According to r²SCAN, a dilute Ca solute in LuNi4B [P6/mmm] (remark: it replaces Lu; with a chemical potential of -1.89 eV for the replaced atom) has a heat of solution from its element of -0.67 eV.
At the r2SCAN+rVV10 level, a dilute Mo solute in Sb8Te9 [R-3m] (remark: it replaces Sb; with a chemical potential of -0.02 eV for the replaced atom) shows a heat of solution from its element of 0.36 eV.
According to r²SCAN, dilute-limit W incorporation in half-Heusler NiZnSb (remark: it replaces Zn; with a chemical potential of -0.22 eV for the replaced atom) has a heat of solution from its element of 0.95 eV.
At the r²SCAN level, dilute-limit S incorporation in α-MoGe2 (remark: it replaces Ge; with a chemical potential of -0.14 eV for the replaced atom) shows a heat of solution from its element of 0.39 eV.
At the r²SCAN level, a dilute Co solute in Ti4Ge3Si [P21/m] (remark: it replaces Ge; with a chemical potential of 0.0 eV for the replaced atom) shows a heat of solution from its element of 0.77 eV.
At the r²SCAN level, dilute-limit Ca incorporation in α-Ti [P63/mmc] (remark: it replaces Ti) shows a heat of solution from its element of 2.14 eV, a heat of solution at saturation of 2.14 eV, a change of volume of 10.9 Å³ per solute atom and a strongest binding with a neighbouring vacancy of 0.68 eV.
At the r²SCAN level, a dilute Sn solute in Mn [I-43m] (remark: it replaces Mn) shows a heat of solution from its element of -0.23 eV and a change of volume of 3.2 Å³ per solute atom.
According to r²SCAN, dilute-limit Y incorporation in B2 MnNi (remark: it replaces Mn; with a chemical potential of -0.47 eV for the replaced atom) has a heat of solution from its element of 0.73 eV.